crystal & symmetry & case & expt. & theory & computed energy band gap [eV] \\
\hline
MgPtGa & P6$_{3}$/mmc, hexagonal & - & - & r2SCAN meta-GGA & 0.00 \\
NiPtAu$_{2}$Ag$_{4}$ & Pm, monoclinic & (1,1) superlattice & - & DFT (PBEsol) & 0.00 \\
wurtzite MgS & - & - & - & HSE06 hybrid DFT & 4.53 \\
TiPtSi2 & Cmcm & - & - & r2SCAN meta-GGA & 0.00 \\
NdSF & P4/nmm, tetragonal & - & optical gap 2.6 eV (tetragonal, PbFCl type, diffuse reflectance) & r²SCAN0 & 2.99 \\
V$_{2}$Ru$_{2}$CoNiPt$_{2}$ & Pmmm, orthorhombic & (1,1) superlattice & - & rSCAN & 0.00 \\
SrCaGe2N2 & P21/m & 2 + 2 superlattice & - & HSE06 hybrid DFT & 0.00 \\
ordered BaMg$_{0.75}$Cd$_{0.25}$ & Im-3m, cubic & - & - & optB88-vdW & 0.00 \\